DFT results

| Crystal | Space group | Case | Functional | Remark | Result |
|---|---|---|---|---|---|
| orthorhombic ordered Mg<sub>0.5</sub>Cd<sub>0.5</sub>Te | No. 26 | Te-site Se (SeTe) (site 1 of 2), 12.5% Se doping | GW (G0W0 from HSE06) | - | calculated largest spacing between adjacent energy levels near the Fermi level 2.487 eV; calculated E<sub>gap</sub> (HOMO-LUMO) 2.487 eV |
| tetragonal Au<sub>9</sub>Ag<sub>2</sub>Sn | No. 123 | neutral C interstitial (C<sub>i</sub>), 24-atom simulation cell, with respect to the elemental phases | PBEsol | doubtful | energy of formation 3.94 eV |
| monoclinic Hf<sub>3</sub>Ti<sub>5</sub>Co<sub>4</sub>Au<sub>4</sub> | No. 8 | - | BEEF-vdW | doubtful: it includes the strain energy of another functional's geometry | mixing energy relative to Hf<sub>2</sub>CoAu and Ti<sub>2</sub>CoAu in the P21/m structure 20.78 meV atom⁻¹ |
| monoclinic InGa<sub>2</sub>S<sub>2</sub>Se | No. 8 | - | HSE06+D3(BJ) | - | calculated E<sub>g</sub> 2.10 eV |
| Sc4Pt2PdAg | R-3m | neutral Sc vacancy (8-fold site), 32-atom cell, from the pure elements | PET-MAD-S 1.6 (machine-learned potential) | - | energy of formation 1.43 eV |
| tetragonal ordered Hf<sub>2</sub>Sn<sub>0.5</sub>Ge<sub>0.5</sub> | No. 124 | neutral H interstitial (H<sub>i</sub>), supercell size: 24 atoms | r2SCAN+SOC | - | near-Fermi-level density of states (DOS, window half-width ≈ 0.4 eV) 0.389 states/eV per atom |
| monoclinic SrGeN<sub>2</sub> | No. 14 | neutral O interstitial (O<sub>i</sub>), supercell size: 32 atoms | HSE06 | - | calculated largest spacing between adjacent energy levels near the Fermi level 3.769 eV; calculated E<sub>gap</sub> (HOMO-LUMO) 3.769 eV |
| tetragonal Ba<sub>2</sub>SrAu | No. 123 | neutral Au-site vacancy (VAu), 32-atom simulation cell, with respect to the elemental phases | r2SCAN | doubtful | energy of formation 1.71 eV |
| La2Sn2O7 | Fd-3m | H substituting for O (next to 4 La), 1 in 28 | r2SCAN+D3(BJ)-ATM | doubtful: the moment doesn't fit the electron count, so bands are partly filled on this k-mesh | total spin moment per cell 0.889 Bohr magnetons; maximum spin magnetic moment on a single atom 0.056 Bohr magnetons |
| D019 Ni<sub>3</sub>In | - | In-site Zr (ZrIn), 1 out of 6 | HSE06 | - | near-Fermi-level density of states (DOS, window half-width ≈ 0.4 eV) 0.378 states/eV per atom; degree of spin polarisation around E<sub>F</sub> -17.49 %; maximum spin magnetic moment on a single atom 0.662 Bohr magnetons |
| (001)-oriented tetragonal IrPt surface | No. 141 | film thickness 3.9 Å | LDA | doubtful | near-Fermi-level density of states (DOS, window half-width ≈ 0.2 eV) 1.594 states/eV per atom |
| (10-10)-oriented hexagonal Ta<sub>2</sub>PdAl<sub>3</sub> surface | No. 194 | film thickness 13.4 Å | MS-PBEl | doubtful: it includes the strain energy of another functional's geometry | surface formation energy 2.19 J/m^2 |
| orthorhombic MnPt<sub>3</sub>O<sub>6</sub> | No. 65 | neutral O-site vacancy (VO) (3-fold site), supercell size: 30 atoms | r2SCAN | not the ground state | average nearest-neighbor outward relaxation at the defect site -0.178 angstrom; largest displacement magnitude among host-lattice atoms 0.270 angstrom |
| Ca3SiO4Br2 | P-1 | (110) surface, 8.8 Å film | HSE06 | - | CBM depth below vacuum 1.88 eV |
| (10-10)-oriented hexagonal Ca<sub>2</sub>Pd<sub>3</sub>Sb surface | No. 194 | film thickness 14.5 Å | r2SCAN+SOC | doubtful: it includes the strain energy of another functional's geometry | surface formation energy 1.05 J/m^2 |
| NbMo3S4Se4 | Cm | - | r2SCAN+D3(BJ) | - | ΔH<sub>f</sub> -0.96 eV/atom |